DFT results

We ran r2SCAN+rVV10 on the reaction C4H12NSi* + H2O → C4H13NOSi + H* at a full inhibitor layer of bis(dimethylamino)dimethylsilane (bound by SiMe2(NMe2)2 + H* → SiC4H12N* + C2H7N; 2.0 per nm²) on a-TiO$_{2}$ with an OH site density of 4.1 sites/nm² (supercell area of 1.46 nm²) (remark: one patch of a glass that a learned potential made) and found that its q$_{Bader}$ of the reacting Ti atom at the transition state is 2.34 e, its q$_{Bader}$ of the reacting Si atom at the transition state is 3.07 e, its q$_{Bader}$ of the reacting N atom at the transition state is -1.49 e and its q$_{Bader}$ of the reacting H atom at the transition state is 0.63 e.
We ran r2SCAN+rVV10 on the reaction HfCl4 → HfCl3* + Cl* on clean (100)-oriented TiN surface (supercell area of 1.16 nm²) and found that its q$_{Bader}$ of the reacting Ti atom at the transition state is 1.75 e, its q$_{Bader}$ of the reacting N atom at the transition state is -1.92 e, its q$_{Bader}$ of the reacting Hf atom at the transition state is 2.10 e and its q$_{Bader}$ of the reacting Cl atom at the transition state is -0.73 e.